(-111)-oriented monoclinic ZrO2 after surface hydroxylation (4.5 × 10¹⁴ OH/cm² in bridging sites), surface Zr atom (bonded to 6 O, and to O of the adsorbate; 1.6 Å below the adsorbate-free surface's top heavy atom; one of 2 alike) beside intact adsorbed HCOOH, coverage 0.75 per nm² by r²SCAN ΔSCF on r²SCAN+rVV10 geometries (remark: its lab check passed, but had no case like this; its calibration, in a metal, may not carry over; at best metastable, as a reacted form is lower; a bond of the surface opens; less sure for a transition metal in a compound) -> Zr 3d5/2 binding energy (referenced to the vacuum level of the adsorbate-free surface, calibrated to one measured line) 186.31 eV
amorphous SiO2 with 4.1 Si-CH3 per nm², Zr atom (in a molecule with no bond to the surface; bonded to 4 N) of intact adsorbed Zr(NMe2)4, coverage 0.69 per nm² by HSE06 ΔSCF on r²SCAN+rVV10 geometries (remark: its lab check passed, but had no case like this; one small patch, and a learned potential made the glass; its calibration, in a metal, may not carry over; less sure for a transition metal in a compound) -> Zr 3d5/2 binding energy (referenced to the vacuum level of the adsorbate-free surface, calibrated to one measured line) 184.55 eV
Si(100)-(2×1), with one OH and one H on each dimer, and every OH on the same side of the row, Zr atom (in C11H24N3Zr; bonded to 3 N and 5 C, and to O of the surface) of reacted ZrCp(NMe2)3 (turned into C11H24N3Zr (with H from the slab, on O)), coverage 0.85 per nm² by PBEsol ΔSCF on r²SCAN+rVV10 geometries (remark: its lab check passed, but had no case like this; its calibration, in a metal, may not carry over; other products may be lower; less sure, as electrons probably drifted into a level that the hole pulls down; less sure for a transition metal in a compound) -> Zr 3d5/2 binding energy (referenced to the vacuum level of the adsorbate-free surface, calibrated to one measured line) 185.09 eV